B₆Ba₇O₁₈Zr (R3̄), potassium on the barium site, site 18f at 0.04 0.47 0.31, in the growth that favours it most
functional: r²SCAN with HSE06 band edges
remark: further charges may be stable
ΔHf (EF = E_VBM + Eg/2): -0.30 eV

SrAu4 (I4/mmm), 197Au Mössbauer spectrum
functional: r²SCAN
ΔEQ(Au): -1.94 mm/s
Vzz(Au): -18.2 ×10²¹ V/m²
asymmetry parameter η of the Au EFG tensor: 0.20

BaIrSnGe2 (I4mm)
functional: r²SCAN
magnitude of the Ir quadrupole coupling constant: 30.3 MHz
highest Ir NQR frequency: 15.2 MHz

ScFeSi (I4/mmm)
functional: r²SCAN + spin-orbit coupling
orbital moment μL of Fe for spins parallel to the c axis: 0.050 μ_B
orbital moment μL of Si for spins parallel to the c axis: -0.001 μ_B
orbital magnetic moment of scandium with spins along the a axis: -0.007 μ_B
orbital magnetic moment of iron with spins along the a axis: 0.056 μ_B
orbital magnetic moment of silicon with spins along the a axis: -0.002 μ_B

amorphous Nb0.6Hf0.4O1.4N0.6 on GaN
functional: r²SCAN
remark: a learned potential made the glass
insulator mass density ρ: 6.370 g/cc
ε∞ of the gate dielectric: 5.544

Hf₆In₂Ir (P6̄2m), 193Ir Mössbauer spectrum
functional: r²SCAN
ΔEQ(Ir): 7.98 mm/s
Vzz(Ir): 51.7 ×10²¹ V/m²
asymmetry parameter η of the Ir EFG tensor: 0.00

CrGaZn₂ (P4/mmm)
functional: r²SCAN + spin-orbit coupling
magnetocrystalline anisotropy coefficient: 0.11 MJ/m³
magnetic anisotropy energy (MAE): 0.038 meV per magnetic atom

In2TeS5 (P1)
functional: r²SCAN+rVV10 and r²SCAN
e⁻ polaron eff. mass: 1.6 mₑ

Cl₈HgI₂ (C2/c)
functional: r²SCAN+rVV10
Vzz(Hg): -32.2 ×10²¹ V/m²
asymmetry parameter η of the Hg EFG tensor: 0.02
magnitude of the Hg quadrupole coupling constant: 301 MHz
highest Hg NQR frequency: 151 MHz

AsCaPSrZn (Cmc2₁)
functional: HSE06 + spin-orbit coupling
intrinsic a-axis conductivity normalised by the relaxation time τ at 600 K: 9.5e-06 ×10¹⁸ per Ω m s
relaxation-time-normalized electrical conductivity of the undoped crystal parallel to the b axis at 600 K: 2.4e-06 ×10¹⁸ per Ω m s
intrinsic electrical conductivity in the c direction divided by the relaxation time at 600 K: 3.8e-06 ×10¹⁸ per Ω m s

PdPt2Ag6 (C2/m)
functional: r²SCAN
Vzz(Pt): 2.91 ×10²¹ V/m²
asymmetry parameter η of the Pt EFG tensor: 0.87

GaNi₂Pd (P4/mmm)
functional: r²SCAN + spin-orbit coupling
orbital magnetic moment of palladium with spins along the a axis: 0.008 μ_B

CaH₆Ni₂ (P6/mmm)
functional: r²SCAN
first (lowest) plasmon energy: 1.56 eV
onset of interband transitions: 0.47 eV
extent of the optically clear region above the plasmon energy: 0.29 eV

C₄H₆FKN₂O₆S (P1̄), valence-band holes
functional: r²SCAN + spin-orbit coupling
remark: The holes are so heavy that they may hop rather than move in bands, which the calculation assumes
highest power factor normalised by the relaxation time at 300 K: 3.3 ×10¹⁰ W/(m K² s)
highest power factor normalised by the relaxation time at 600 K: 2.5 ×10¹⁰ W/(m K² s)
highest power factor normalised by the relaxation time at 900 K: 2.0 ×10¹⁰ W/(m K² s)

Sr2CaAu6 (P6/mmm)
functional: r²SCAN
Vzz(Au): 26.0 ×10²¹ V/m²
asymmetry parameter η of the Au EFG tensor: 0.14
magnitude of the Au quadrupole coupling constant: 343 MHz
highest Au NQR frequency: 172 MHz

PtHg (P4/mmm)
functional: PBE0
ΔEf: -0.1 eV atom⁻¹

Gd₂SnRuO₇ (Fd3̄m), random solid solution
functional: r²SCAN
spin magnetisation per atom: 0.00 μ_B/atom

Cmcm Pd3S(110) on Fdd2 Ba3P4(100)
functional: r²SCAN+rVV10
remark: this method failed a lab check: work of separation
ideal work of separation: 2.03 J/m2

AuLaSb₂ (P4/nmm)
functional: PBEsol
C11: 123 GPa
C12: 53.0 GPa
C13: 58.5 GPa
C33: 92.1 GPa
C66: 44.7 GPa

amorphous Ni83P11Zr6
functional: r²SCAN
remark: a learned potential made the glass; the density missed its lab check
mean coordination by solid-angle shells: 12.004
mean bond length by solid-angle shells: 2.502 Å

Bi₂O₆S (C2/c), carbon on the oxygen site, site 8f at 0.09 0.36 0.78
functional: r²SCAN with HSE06 band edges
remark: further charges may be stable
full width at half maximum of the emission band at 300 K for electron capture at charge -1: 0.65 eV

ZnₓCu₁₋ₓWO₄ (x = 0.75) (P2/c), random solid solution
functional: r²SCAN
alloy mixing energy E_mix: 5.3 meV/atom
spin magnetisation per atom: 0.00 μ_B/atom

F₈I₂Pb₅ (R3m), valence-band holes
functional: HSE06 + spin-orbit coupling
absolute Seebeck coefficient S(T = 900 K) at doping level N = 1e+18 cm⁻³: 614 μV K⁻¹
absolute Seebeck coefficient S(T = 900 K) at doping level N = 1e+19 cm⁻³: 416 μV K⁻¹
absolute Seebeck coefficient S(T = 900 K) at doping level N = 1e+20 cm⁻³: 228 μV K⁻¹
absolute Seebeck coefficient S(T = 900 K) at doping level N = 1e+21 cm⁻³: 113 μV K⁻¹

Au₂CaGa₂Zn₂ (R3̄m)
functional: r²SCAN
Vzz(Au): 10.7 ×10²¹ V/m²
asymmetry parameter η of the Au EFG tensor: 0.00
magnitude of the Au quadrupole coupling constant: 142 MHz
highest Au NQR frequency: 70.9 MHz

Ba2HfO4 (I4/mmm), Ba on Hf's site, in the growth that favours it most
functional: r²SCAN with HSE06 band edges
remark: further charges may be stable
formation energy at the VBM for charge state 0: 3.88 eV
formation energy at the VBM for charge state -1: 5.43 eV
formation energy at the VBM for charge state -2: 7.11 eV

Ga₇In₅ (P1)
functional: r²SCAN
C34: 0.9 GPa
C36: 2.3 GPa

cubic BAs(111)B on a cubic BeS(111)A substrate, lattice match 4
functional: r²SCAN+rVV10
remark: not checked against measurements
CBO (BAs − BeS): -0.51 eV

Y6MnSn2 (P-62m)
functional: r²SCAN + spin-orbit coupling
orbital moment μL of Mn for spins parallel to the c axis: 0.001 μ_B
orbital moment μL of Sn for spins parallel to the c axis: 0.001 μ_B
orbital magnetic moment of manganese with spins along the a axis: -0.002 μ_B
orbital magnetic moment of tin with spins along the a axis: 0.003 μ_B

Cl₆IrLiTl₂ (P3̄m1)
functional: r²SCAN+rVV10
Vzz(Ir): 1.18 ×10²¹ V/m²
asymmetry parameter η of the Ir EFG tensor: 0.00
magnitude of the Ir quadrupole coupling constant: 23.3 MHz
highest Ir NQR frequency: 11.7 MHz

BCa₂Pt₆ (Fm3̄m)
functional: r²SCAN
Vzz(Pt): -9.41 ×10²¹ V/m²
asymmetry parameter η of the Pt EFG tensor: 0.00

AuNbTiZn (Pmmm)
functional: r²SCAN
Vzz(Au): -20.9 ×10²¹ V/m²
asymmetry parameter η of the Au EFG tensor: 0.94
magnitude of the Au quadrupole coupling constant: 276 MHz
highest Au NQR frequency: 157 MHz

CuAu-ordered CuInS2 (P-4m2), F on S's site
functional: HSE06
remark: further charges may be stable
E(−/+) - E_VBM: 1.15 eV
E_CBM - E(−/+): 0.08 eV